[phonons alone in PBEsol, with the spins held in order, at 300 K] GdFeCo (space group Imma): resistivity due to electron-phonon scattering at 300 K = 35.63 μΩ·cm, electron MFP for e-ph scattering ℓ_e-ph(300 K) = 5.7 nm
[the Boltzmann equation for a metal (on r²SCAN's electron-phonon coupling, with PBEsol's spin-orbit correction)] Hf3B4N (space group R-3m), spin-orbit: if heavy: resistivity due to electron-phonon scattering at 300 K = 11.81 μΩ·cm, lowest principal value of ρ_e-ph at 300 K from r2SCAN with any correction for spin-orbit interaction = 11.67 μΩ·cm, ρ_max/ρ_min over directions (r2SCAN, SOC-corrected where applicable) = 1.04, conduction-electron mean free path at 300 K calculated with r2SCAN plus any correction for spin-orbit interaction = 14.3 nm, Drude relaxation time at 300 K (r2SCAN, with any spin-orbit correction) = 15.8 fs, 300 K resistivity of 8-nm-wide square nanowires from r2SCAN, corrected for spin-orbit interaction where applicable = 31.6 μΩ·cm
[phonons alone in r²SCAN, at 300 K] Nb3Be2Si2 (space group Immm), spin-orbit: if heavy: resistivity due to electron-phonon scattering at 300 K = 17.79 μΩ·cm, conduction-electron mean free path at 300 K calculated with r2SCAN plus any correction for spin-orbit interaction = 10.2 nm
[phonons alone in PBEsol, with the spins held in order, at 300 K] FeNiPt (space group Imm2): resistivity due to electron-phonon scattering at 300 K = 4.56 μΩ·cm, electron MFP for e-ph scattering ℓ_e-ph(300 K) = 34.0 nm
[the Boltzmann equation for a metal (on r²SCAN's electron-phonon coupling, with PBEsol's spin-orbit correction)] Hf4B2N3 (space group P-3m1), spin-orbit: if heavy: resistivity due to electron-phonon scattering at 300 K = 23.25 μΩ·cm, lowest principal value of ρ_e-ph at 300 K from r2SCAN with any correction for spin-orbit interaction = 21.85 μΩ·cm, ρ_max/ρ_min over directions (r2SCAN, SOC-corrected where applicable) = 1.22, conduction-electron mean free path at 300 K calculated with r2SCAN plus any correction for spin-orbit interaction = 5.0 nm, Drude relaxation time at 300 K (r2SCAN, with any spin-orbit correction) = 5.4 fs, 300 K resistivity of 8-nm-wide square nanowires from r2SCAN, corrected for spin-orbit interaction where applicable = 34.5 μΩ·cm
[phonons alone in r²SCAN, at 300 K] SrCaNi2H6 (space group Fm-3m), spin-orbit: if heavy: resistivity due to electron-phonon scattering at 300 K = 4.54 μΩ·cm, conduction-electron mean free path at 300 K calculated with r2SCAN plus any correction for spin-orbit interaction = 37.0 nm
[phonons alone in r²SCAN, at 300 K] ScZr2C3 (space group Immm), spin-orbit: if heavy: resistivity due to electron-phonon scattering at 300 K = 9.91 μΩ·cm, conduction-electron mean free path at 300 K calculated with r2SCAN plus any correction for spin-orbit interaction = 13.3 nm
[phonons alone in r²SCAN, at 300 K] Y3RhO (space group Pnma), spin-orbit: if heavy: resistivity due to electron-phonon scattering at 300 K = 213.29 μΩ·cm, electron mean free path at 300 K = 1.6 nm
[phonons alone in PBEsol, with the spins held in order, at 300 K] ZrFe4Zn (space group F-43m): resistivity due to electron-phonon scattering at 300 K = 20.67 μΩ·cm, electron MFP for e-ph scattering ℓ_e-ph(300 K) = 7.5 nm
[the Boltzmann equation for a metal (on r²SCAN's electron-phonon coupling, with PBEsol's spin-orbit correction)] Li2CuSn (space group F-43m), spin-orbit: if heavy: resistivity due to electron-phonon scattering at 300 K = 7.69 μΩ·cm, lowest principal value of ρ_e-ph at 300 K from r2SCAN with any correction for spin-orbit interaction = 7.69 μΩ·cm, ρ_max/ρ_min over directions (r2SCAN, SOC-corrected where applicable) = 1.00, conduction-electron mean free path at 300 K calculated with r2SCAN plus any correction for spin-orbit interaction = 15.4 nm, Drude relaxation time at 300 K (r2SCAN, with any spin-orbit correction) = 14.1 fs, 300 K resistivity of 8-nm-wide square nanowires from r2SCAN, corrected for spin-orbit interaction where applicable = 20.6 μΩ·cm
[phonons alone in PBEsol, with the spins held in order, at 300 K] MnCo5Ge2 (space group P4/mmm): resistivity due to electron-phonon scattering at 300 K = 10.76 μΩ·cm, electron MFP for e-ph scattering ℓ_e-ph(300 K) = 12.5 nm
[the Boltzmann equation for a metal (on r²SCAN's electron-phonon coupling, with PBEsol's spin-orbit correction)] TaW2 (space group I4/mmm), spin-orbit: if heavy: resistivity due to electron-phonon scattering at 300 K = 5.64 μΩ·cm, lowest principal value of ρ_e-ph at 300 K from r2SCAN with any correction for spin-orbit interaction = 5.25 μΩ·cm, ρ_max/ρ_min over directions (r2SCAN, SOC-corrected where applicable) = 1.26, conduction-electron mean free path at 300 K calculated with r2SCAN plus any correction for spin-orbit interaction = 20.3 nm, Drude relaxation time at 300 K (r2SCAN, with any spin-orbit correction) = 21.5 fs, 300 K resistivity of 8-nm-wide square nanowires from r2SCAN, corrected for spin-orbit interaction where applicable = 19.5 μΩ·cm
[the Boltzmann equation for a metal (on r²SCAN's electron-phonon coupling, with PBEsol's spin-orbit correction)] La3ThP4 (space group Pm-3m), spin-orbit: if heavy: resistivity due to electron-phonon scattering at 300 K = 25.25 μΩ·cm, lowest principal value of ρ_e-ph at 300 K from r2SCAN with any correction for spin-orbit interaction = 25.25 μΩ·cm, ρ_max/ρ_min over directions (r2SCAN, SOC-corrected where applicable) = 1.00, conduction-electron mean free path at 300 K calculated with r2SCAN plus any correction for spin-orbit interaction = 12.5 nm, Drude relaxation time at 300 K (r2SCAN, with any spin-orbit correction) = 18.2 fs, 300 K resistivity of 8-nm-wide square nanowires from r2SCAN, corrected for spin-orbit interaction where applicable = 46.7 μΩ·cm
[the Boltzmann equation for a metal (on r²SCAN's electron-phonon coupling, with PBEsol's spin-orbit correction)] Ta2ZnAl5 (space group P4/mmm), spin-orbit: if heavy: resistivity due to electron-phonon scattering at 300 K = 26.97 μΩ·cm, lowest principal value of ρ_e-ph at 300 K from r2SCAN with any correction for spin-orbit interaction = 22.46 μΩ·cm, ρ_max/ρ_min over directions (r2SCAN, SOC-corrected where applicable) = 2.01, conduction-electron mean free path at 300 K calculated with r2SCAN plus any correction for spin-orbit interaction = 11.2 nm, Drude relaxation time at 300 K (r2SCAN, with any spin-orbit correction) = 25.3 fs, 300 K resistivity of 8-nm-wide square nanowires from r2SCAN, corrected for spin-orbit interaction where applicable = 54.6 μΩ·cm
[phonons alone in r²SCAN, at 300 K] ScAlB4 (space group P6/mmm), spin-orbit: if heavy: resistivity due to electron-phonon scattering at 300 K = 7.68 μΩ·cm, conduction-electron mean free path at 300 K calculated with r2SCAN plus any correction for spin-orbit interaction = 16.6 nm
[phonons alone in PBEsol, with the spins held in order, at 300 K] Ba2FeO4 (space group I4/mmm): resistivity due to electron-phonon scattering at 300 K = 106.53 μΩ·cm, electron MFP for e-ph scattering ℓ_e-ph(300 K) = 3.7 nm